Calculated properties

GaAs, doped with 10^20.6 cm⁻³ Be, grown at 1000 °C with anion share 0.67 was studied in VASP (PBEsol with hybrid band edges) (remark: in holes, at the solubility limit), where its log10 doping limit (cm⁻³) equals 20.36.
Si: the Si(001) surface with 1 As, 2 P and 2 H added, structure b3f18b was studied in r2SCAN, where its ΔE vs. initial structure equals -2.90 eV.
ThCr2Si2-type LuIr2Si2 in I4/mmm was studied in r2SCAN, where its formation energy per atom equals -1.1 eV per atom.
GaSb with 46% GaAs, doped with 10^19.62 cm⁻³ Be, grown at 400 °C with anion share 0.7 was studied in our DFT code (r2SCAN) (remark: in holes, at the solubility limit), where its log10 doping limit (cm⁻³) equals 20.16.
Within r2SCAN+D4, YOBr in P4/nmm is found to have a mean atomic volume of 20 A^3/atom.
Within VASP (PBEsol with hybrid band edges), SnSe:Na ([Na] = 10^15.4 cm⁻³, growth temperature 450 °C, anion share 0.9) is found to have a log10 of the free hole concentration p in cm⁻³ of 18.64, a log10 of the compensating charge concentration in cm⁻³ of 12.83, a log₁₀ of the solubility C_sol in cm⁻³ of 19.88 and a supersaturation expressed as a chemical potential difference of -0.827 eV.
Within r2SCAN, Ge in Si(001) in the presence of I (Δμ = −0.45 eV) is found to have a surface formation energy of 0.798 J m⁻², a potential at the clearing threshold of -1.11 eV, an average surface stress of -0.545 N/m, a chemical-potential margin to the nearest phase boundary of 0.54 eV and a ΔE (segregation) of -0.0243 eV.
The (21-30) surface of Pt5Sn in P-62m was studied in r2SCAN, where its γ_surf equals 1.4 J m⁻².
Within vdW-DF3-opt2, BaCaN in P-3m1 is found to have a formation energy per atom of -0.7 eV per atom.
When TaON (P21/c) is measured, the band gap is 2.5 eV (approximate value). Within HSE06, β-TaON in P21/c is found to have a calculated E_gap of 3.1 eV.
AcPt2Pb2 in I4/mmm was studied in PBE, where its formation energy per atom equals -0.6 eV per atom.
HgMoO4 in C2/c was studied in r2SCAN, where its ρ equals 7.24 g/cm^3, its decomposition energy ΔEd (compound minus competing phases) equals -63 meV per atom and its crystal binding energy relative to isolated atoms equals 4.49 eV per atom.
The (100) surface of Li2BaSnS4 in I-42m was studied in band alignment in G0W0 (on r2SCAN's bands), where its quasiparticle ionisation energy (IE) from G_0W_0 equals 7.85 eV and its E_vac − E_CBM (G0W0, most stable face) equals 3.52 eV.
The (211) face of B2 AuZn was studied in r2SCAN, where its vacuum work function equals 4.5 eV.
Within rev-vdW-DF2, Te3I in C2/m is found to have a net spin moment of 0.0 μ_B/atom.
The (11-1) surface of Sr2Pt2In in C2/c was studied in r2SCAN, where its vacuum work function equals 3.0 eV.
Within the study of a defect (r2SCAN+rVV10, against HSE06's band edges), the H interstitial in α-ZnAl2S4 is found to have a ΔHf of the defect at EF = E_VBM + Eg/2 in its most favorable growth limit of 1.83 eV.
ZnSnF4 in P213 was studied in r2SCAN, where its formation energy per atom equals -2.4 eV per atom.
Within HSE06, Mg3GaP3 in P21/c is found to have a calculated E_gap of 2.4 eV.
The (100) face of HgAl8As9 in I-4m2 (another cut) was studied in r2SCAN, where its γ_surf equals 0.8 J m⁻².
Bi2CdS4 in C2/m was studied in r2SCAN+rVV10, where its mean atomic volume equals 26 A^3/atom.
InAlS3 in C2/m was studied in r2SCAN, where its formation energy per atom equals -1.0 eV per atom.
TiMo2B4 in Immm was studied in r2SCAN, where its formation energy per atom equals -0.8 eV per atom.
ThSnI6 in P-31c was studied in r2SCAN+rVV10, where its ρ equals 5.32 g/cm^3, its decomposition energy ΔEd (compound minus competing phases) equals 39 meV per atom and its crystal binding energy relative to isolated atoms equals 3.35 eV per atom.
Cu2Al2SeS3 in Pm was studied in HSE06, where its calculated E_gap equals 2.4 eV.
Within r2SCAN, NdAl3C3 in P63/mmc (remark: 4f moments left out) is found to have a net spin moment of 0.0 μ_B/atom.
TlSeO2F in P21/m was studied in HSE06, where its calculated smallest direct band-gap energy Eg,dir equals 3.73 eV.
H in the Cu matrix with 2 ppm Ca solute at a temperature of 130 °C was studied in VASP (PBEsol), where its migration energy barrier equals 0.410 eV, its binding energy of the trap equals 0.172 eV, its log10 of the apparent diffusion coefficient in m²/s equals -11.46 and its log₁₀[Φ/(mol m⁻¹ s⁻¹ Pa^(−1/2))] equals -15.18.
Within r2SCAN, Ta2N3F in C2/m is found to have a ρ of 8.55 g/cm^3, a decomposition energy ΔEd (compound minus competing phases) of 58 meV per atom and a crystal binding energy relative to isolated atoms of 6.85 eV per atom.
Ac2OsGa in Pmmn was studied in r2SCAN+rVV10, where its mean atomic volume equals 28 A^3/atom.
Within r2SCAN+rVV10, CaNiBi in P63/mmc is found to have a site magnetic moment (max.) of 0.37 Bohr magnetons, a magnetization of 0.08 T, a magnitude of the spin polarisation of the Fermi-level density of states of 44 % and a ferromagnetic stabilization energy relative to the lowest competing magnetic order of 11.1 meV per magnetic atom.
Li3OI in P63/mmc was studied in HSE06, where its calculated E_gap equals 3.6 eV.